Calculated properties

Calculations on chemical (antisite) disorder in cubic CoSi2 (space group Fm-3m, no. 225) (chemical long-range order 0.50 (1 ordered, 0 random), started with aligned moments, static atoms, averaged over all directions) with r2SCAN + Kubo-Greenwood on PBEsol geometries (remark: not checked against measurements; the lattice partly rebuilt itself on relaxing; a cell changed shape, which a film might not allow; not fully relaxed; this functional tends to overestimate metals' moments) yield a residual electrical resistivity of the up-spin subband alone (initial moments taken as spin up) of 370 μΩ-cm and a spin-down residual resistivity (spin antiparallel to the initial moments) of 500 μΩ-cm.